Compound & Symmetry & Functional & Result \\
\hline
tetragonal intermetallic HfNb$_2$Pd$_5$Pt$_4$ & I4/mmm & DFT-r2SCAN & ε$_2$ at 0.5 eV excluding the intraband (Drude) term 15; ε$_2$ at 0.75 eV excluding the intraband (Drude) term 14; ε$_2$ at 1 eV excluding the intraband (Drude) term 22; ε$_2$ at 1.25 eV excluding the intraband (Drude) term 31; ε$_2$ at 1.5 eV excluding the intraband (Drude) term 27; ε$_2$ at 2 eV excluding the intraband (Drude) term 23 \\
orthorhombic intermetallic Hf$_6$WZn$_5$ & Cmmm & DFT-r2SCAN & ε$_2$ at 3 eV excluding the intraband (Drude) term 19; ε$_2$ at 5 eV excluding the intraband (Drude) term 8.4 \\
cubic intermetallic Ti$_7$Al & Fm$\bar{3}$m & DFT-r2SCAN & ε$_2$ at 3 eV excluding the intraband (Drude) term 16; ε$_2$ at 5 eV excluding the intraband (Drude) term 7.9 \\
BaAg2Ga2 & P4/nmm & DFT-r2SCAN & ε$_2$ at 3 eV excluding the intraband (Drude) term 4.9; ε$_2$ at 5 eV excluding the intraband (Drude) term 5.2 \\
CaPd4ZnGa2 & R-3m & DFT-r2SCAN & ε$_2$ at 3 eV excluding the intraband (Drude) term 6.8; ε$_2$ at 5 eV excluding the intraband (Drude) term 5.7 \\
hexagonal Zr$_5$Sb$_3$Se & P6$_3$/mcm & DFT-r2SCAN & ε$_2$ at 3 eV excluding the intraband (Drude) term 12; ε$_2$ at 5 eV excluding the intraband (Drude) term 12 \\
trigonal ordered Ba$_{0.5}$Ca$_{0.5}$PtAs & P$\bar{3}$m1 & DFT-r2SCAN & ε$_2$ at 3 eV excluding the intraband (Drude) term 6.0; ε$_2$ at 5 eV excluding the intraband (Drude) term 6.7 \\
monoclinic intermetallic Sc$_2$Cu$_2$Zn$_3$ & C2/m & DFT-r2SCAN & ε$_2$ at 3 eV excluding the intraband (Drude) term 9.5; ε$_2$ at 5 eV excluding the intraband (Drude) term 10 \\
Sr2GaAl & P21/m & DFT-r2SCAN & ε$_2$ at 3 eV excluding the intraband (Drude) term 6.8; ε$_2$ at 5 eV excluding the intraband (Drude) term 5.4 \\
monoclinic calcium magnesium scandium sulfide Ca$_2$MgScS$_4$ & P2/m & DFT-r2SCAN & ε$_2$ at 0.5 eV excluding the intraband (Drude) term 0.70; ε$_2$ at 0.75 eV excluding the intraband (Drude) term 0.30; ε$_2$ at 1 eV excluding the intraband (Drude) term 0.25; ε$_2$ at 1.25 eV excluding the intraband (Drude) term 0.71; ε$_2$ at 1.5 eV excluding the intraband (Drude) term 1.4; ε$_2$ at 2 eV excluding the intraband (Drude) term 1.1 \\
trigonal indium hafnium telluride InHfTe$_2$ & P$\bar{3}$m1 & r²SCAN+rVV10 & ε$_2$ at 3 eV excluding the intraband (Drude) term 8.8; ε$_2$ at 5 eV excluding the intraband (Drude) term 12 \\
SrNi2AsP & I4mm & DFT-r2SCAN & ε$_2$ at 3 eV excluding the intraband (Drude) term 5.3; ε$_2$ at 5 eV excluding the intraband (Drude) term 6.8 \\
trigonal molybdenum carbide Mo$_2$C & P$\bar{3}$m1 & DFT-r2SCAN & ε$_2$ at 3 eV excluding the intraband (Drude) term 21; ε$_2$ at 5 eV excluding the intraband (Drude) term 10 \\
Sr2Pt3Ga5 & Ibam & DFT-r2SCAN & ε$_2$ at 3 eV excluding the intraband (Drude) term 9.4; ε$_2$ at 5 eV excluding the intraband (Drude) term 7.7 \\
cubic intermetallic Pt$_7$In & Fm$\bar{3}$m & DFT-r2SCAN & ε$_2$ at 3 eV excluding the intraband (Drude) term 10; ε$_2$ at 5 eV excluding the intraband (Drude) term 5.3 \\
rhombohedral calcium hafnium niobium nitride Ca$_3$HfNb$_3$N$_8$ & R$\bar{3}$m & DFT-r2SCAN & ε$_2$ at 3 eV excluding the intraband (Drude) term 9.9; ε$_2$ at 5 eV excluding the intraband (Drude) term 4.6 \\